First-principles data

Compound & Case & Functional & Remark & Conduction valley offset ΔE$_{L}$ from the band edge (undoped host) [eV] & Δ(E$_{L}$ − E$_{c}$) of the L conduction valley on doping [eV] \\
\hline
F-43m SiGe with [Bi_Ge] = 1.5×10²¹ cm⁻³ (6.25% of Ge sites) & ordered alloy, periodic array of neutral dopants, at the undoped r2SCAN lattice, no spin-orbit coupling & TASK on r2SCAN geometries & not checked against measurements & 0.541 & 0.088 \\
SiGe (F-43m) with C replacing 3.12% of the Si atoms (7.3×10²⁰ cm⁻³) & ordered alloy, periodic array of neutral dopants, at the undoped r2SCAN lattice, no spin-orbit coupling & HSE06 on r2SCAN geometries & not checked against measurements & 0.427 & -0.065 \\